Calculated properties

Formula  Space group  System  Functional  Remark  Result  experiment
rock-salt PbTe  Fm-3m  +2% uniaxial strain along [001]  optB88-vdW  -  energy relative to the unstrained structure 4.179 meV atom⁻¹; uniaxial stress σ (positive in tension) 1.741 GPa  -
NbMnAs2  P-3m1  (0001) plane strained biaxially by +2%  GGA-PBEsol  -  lattice strain perpendicular to the (0001) planes -2.240 %  -
HfCoB2  I-4m2  -  GGA-PBE  -  density of states N(E) averaged over approximately EF ± 0.2 eV 0.705 states/eV per atom  -
Fe3MnB4  Pm  (001) plane strained biaxially by +2%  GGA-PBE  -  density of states N(E) averaged over approximately EF ± 0.2 eV 0.614 states/eV per atom; spin polarization near the Fermi level -67.27 %; largest atomic spin magnetic moment 1.674 μB  -
Mn3Ge  Pm-3n  +2% uniaxial strain parallel to [001]  RPBE  -  computed electronic band gap 0.00 eV  unstrained Mn3Ge (phase not stated): band gap = 0 eV (a metal, no gap)
TiCo2Nb  P4/mmm  -  RPBE  -  computed electronic band gap 0.00 eV  -
CdI2-type MgCl2  -  -  PBEsol+D3  -  computed smallest direct gap 5.507 eV  MgCl2 (R-3m): band gap = 9.2 eV
ZrGeSiO6  P2  -  GGA-PBEsol  doubtful  hole eff. mass (directional harmonic avg.) 2.551 m_e  -
ordered GaP0.2Sb0.8  I-4  -  PET-MAD-S 1.6 (machine-learned potential)  without LO-TO splitting  ω_max(Γ) 323 cm-1  -
TaCrO4  Cmmm  (001) plane strained biaxially by -1%  GGA-PBEsol  -  net spin moment 0.50 μB per atom  -
NiSb2  Pnnm  (010) plane strained biaxially by +1.6%  DFT-LDA  -  computed electronic band gap 0.00 eV  -
BiNaO2  R-3m  -  GGA-PBE  -  formation energy from the elements -1.10 eV/atom  -